DFT results

TiMo₃S₅Se₃ in Cm, #8, Se_S⁰ (site 2 of 5), pure-element reservoirs, 24-atom supercell by r2SCAN+D3(BJ)-ATM => defect formation enthalpy ΔH_f 0.4 eV
Sr₂Rh₄NiSb₃ in C222, #21 by hybrid DFT (HSE06) => electronic density of states near the Fermi level (within about 0.4 eV) 0.470 states/eV per atom, degree of spin polarisation around E_F -5.07 %, maximum spin magnetic moment on a single atom 0.985 μB
V2ZnN in P63/mmc, (10-10) surface, 5.0 Å film by HISS => electronic density of states near the Fermi level (within about 0.2 eV) 0.379 states/eV per atom
Ir4Co, (0001) film, about 11 Å thick ({111} on the underlying cubic axes) by LDA+SOC => electronic density of states near the Fermi level (within about 0.2 eV) 1.308 states/eV per atom, maximum spin magnetic moment on a single atom 1.333 μB, largest single-atom μ_orb (magnitude) 0.089 μB
Sc4CoSb in C2/c, (001) surface, 12.6 Å film by SCAN+rVV10 => work function Φ 3.3 eV
Y₈C₃NS₄ in R3̄m, #166, Te_S (site 2 of 2), 1/8 substitution by r2SCAN+rVV10+SOC (remark: doubtful: it includes the strain energy of another functional's geometry) => substitution energy 2.7 eV
Fe₂NiGa (1 0 0) in I4/mmm, #139, 3.5 Å thick layer by DFT-LDA => electronic density of states near the Fermi level (within about 0.2 eV) 1.028 states/eV per atom, degree of spin polarisation around E_F -54.43 %, maximum spin magnetic moment on a single atom 2.492 μB
InSb₂Se₃ in P3̄m1, #164, v_Sb⁰ (3-fold site), 48-atom supercell by CAM-B3LYP (remark: doubtful) => calculated gap between the highest occupied and lowest unoccupied levels 0.000 eV, net spin magnetic moment per cell 0.500 μB, maximum spin magnetic moment on a single atom 0.100 μB
LaAgCuGe2 in I-4m2, (100) surface, 6.4 Å film by DFT (PBEsol) => work function Φ 4.0 eV
CaMgAu₂ (112̄0) in R3̄m, #166, 7.0 Å thick layer by PET-OMAD-S (machine-learned potential) => surface energy 0.8 J/m2
Mg₃Hg₂ZnTe₆ in P3m1, #156 by B3LYP => calculated widest gap in the density of states around E_F 1.340 eV, calculated gap between the highest occupied and lowest unoccupied levels 1.340 eV
MgZn₂O₃ (1 0 0) in Pmn2₁, #31, 9.7 Å thick layer by hybrid DFT (HSE06) => electron affinity χ 3.3 eV
MgAu₂Sn (1 1 0) in Fm3̄m, #225, 7.1 Å thick layer by DFT (PBEsol) (remark: doubtful) => electronic density of states near the Fermi level (within about 0.2 eV) 0.312 states/eV per atom
BeAg₂SnSe₄ in I4̄2m, #121, Cu_Be, 1/4 substitution by hybrid DFT (HSE06) (remark: doubtful: it includes the strain energy of another functional's geometry) => substitution energy 1.6 eV
Ti6Ga2O in Fm-3m by HSEsol => calculated widest gap in the density of states around E_F 0.315 eV, calculated gap between the highest occupied and lowest unoccupied levels 0.315 eV
CsRbMgI₄ in I4mm, #107 by hybrid DFT (HSE06) => density ρ 3.892 g/cc, mean nearest-neighbour distance 3.171 Å, a-axis length 5.863 Å, c-axis lattice parameter 18.62 Å, avg. distance from Cs to its 9 NNs 4.031 Å, avg. distance from Rb to its 9 NNs 3.993 Å